Simulation summary

r²SCAN run on InGaZnO₄ (amorphous, low density, 5.24 g/cm³), In atom (neighbours O at 2.02, 2.06, 2.15, 2.15 and 2.34 Å; nearest metal Ga at 3.11 Å; 4.47 Å from the defect) at an O vacancy (charge +1; the missing O was bonded to 1 Ga and 3 Zn; nearest metals Ga at 1.8 Å, Zn at 2.5 Å, Zn at 2.5 Å, Zn at 2.7 Å and Zn at 3.7 Å) (remark: not checked against measurements; a learned potential made the glass; this method's Ga and In couplings were 30 to 70% too small in two measured radicals; the isotropic part lacks core polarization; this form is never the stable one in HSE06) finished: isotropic ¹¹⁵In hyperfine coupling = 69.9 MHz, principal ¹¹⁵In hyperfine value (smallest in size) = 66.1 MHz, principal ¹¹⁵In hyperfine value (middle in size) = 66.7 MHz, principal ¹¹⁵In hyperfine value (largest in size) = 77.1 MHz
RPA+rSE@PBEsol//r²SCAN+rVV10 run on SiH₄ on the α-cristobalite SiO₂(101) facet with 4.9 Si–H bonds per nm², intact molecule, surface coverage 0.61 nm^-2 (remark: not checked against measurements) finished: adsorption energy (negative if bound) = -0.17 eV